Computed values

Compound, Symmetry, Case, Theory, Remark, Result
tetragonal Ga5W2(100) slab, P4/mbm, 13.6 Å thick layer, DFT-PBE, -, density of states within about 0.2 eV of the Fermi level 0.529 states/eV per atom
tetragonal NbTa2C3(001) slab, I4/mmm, 20.0 Å thick layer, DFT-PBE, -, density of states within about 0.2 eV of the Fermi level 0.303 states/eV per atom
Cu2Ti, -, "slab cut parallel to the (001) plane, roughly 9 angstroms thick, using the ordered phase's crystallographic axes", DFT (LDA), -, density of states within about 0.2 eV of the Fermi level 0.720 states/eV per atom
CuZr2, C2/m, "(110) surface, 6.0 Å film", DFT-PBEsol, -, density of states within about 0.2 eV of the Fermi level 1.028 states/eV per atom
B2 FeCo(110) slab, Pm-3m, 7.9 Å thick layer, DFT-PBE, -, density of states within about 0.2 eV of the Fermi level 0.637 states/eV per atom; spin polarisation near the Fermi level -54.37 %; largest spin moment on one atom 2.918 μB
tetragonal AuIrMn2(110) slab, P4/mmm, 4.0 Å thick layer, DFT-PBEsol, not the ground state, density of states within about 0.2 eV of the Fermi level 0.927 states/eV per atom; spin polarisation near the Fermi level 27.90 %; largest spin moment on one atom 3.780 μB
monoclinic InAu2Sb(010) slab, P21/m, 8.6 Å thick layer, r2SCAN+SOC, doubtful, density of states within about 0.2 eV of the Fermi level 0.363 states/eV per atom
trigonal ZrTe2, P-3m1, -, DFT (LDA), -, density of states within about 0.2 eV of the Fermi level 0.338 states/eV per atom; mean Fermi velocity 5.634 10⁵ m/s
rhombohedral HfPbNP, R3m, "freestanding sheet, layer count 3", PBE+D3(BJ), -, density of states within about 0.2 eV of the Fermi level 0.397 states/eV per atom
tetragonal TaWO4(100) slab, P-421m, 7.5 Å thick layer, DFT-PBE, -, density of states within about 0.2 eV of the Fermi level 0.168 states/eV per atom
orthorhombic NbVO4(100) slab, Imm2, 8.0 Å thick layer, DFT-PBE, doubtful, density of states within about 0.2 eV of the Fermi level 0.203 states/eV per atom; spin polarisation near the Fermi level 99.87 %
orthorhombic Zr3CN2, Immm, -, DFT (LDA), -, density of states within about 0.2 eV of the Fermi level 0.280 states/eV per atom
L10 IrV, P4/mmm, "(110) surface, 5.8 Å film", DFT-PBE, -, density of states within about 0.2 eV of the Fermi level 1.239 states/eV per atom
TiN(001) slab, -, 19.1 Å thick layer, DFT-PBEsol, -, density of states within about 0.2 eV of the Fermi level 0.414 states/eV per atom
hexagonal MoGe, P6/mmm, -, revPBE, -, density of states within about 0.2 eV of the Fermi level 0.594 states/eV per atom
Ti2CuAl, Pmmm, "(110) surface, 4.6 Å film", DFT-r2SCAN, -, density of states within about 0.2 eV of the Fermi level 1.153 states/eV per atom
orthorhombic TiSi(100) slab, Cmmm, 9.0 Å thick layer, revPBE, -, density of states within about 0.2 eV of the Fermi level 0.769 states/eV per atom
epsilon-Ti2N, P42/mnm, -, DFT-PBEsol, -, density of states within about 0.2 eV of the Fermi level 0.485 states/eV per atom
hexagonal AgScGe, P-62m, -, DFT-PBEsol, -, density of states within about 0.2 eV of the Fermi level 0.189 states/eV per atom
orthorhombic NiCoSi2(110) slab, Pmm2, 6.5 Å thick layer, DFT-PBE, -, density of states within about 0.2 eV of the Fermi level 0.622 states/eV per atom; largest spin moment on one atom 0.000 μB
Au, Fm-3m, -, DFT (LDA), -, density of states within about 0.2 eV of the Fermi level 0.286 states/eV per atom; mean Fermi velocity 13.29 10⁵ m/s
tetragonal NiCaGeH, P4/nmm, -, DFT-PBE, -, density of states within about 0.2 eV of the Fermi level 0.356 states/eV per atom
trigonal Sn2PdAu(11-20) slab, P-3m1, 6.3 Å thick layer, DFT-PBEsol, -, density of states within about 0.2 eV of the Fermi level 0.460 states/eV per atom
trigonal CuAu2(0001) slab, P-3m1, 13.3 Å thick layer, WC, -, density of states within about 0.2 eV of the Fermi level 0.291 states/eV per atom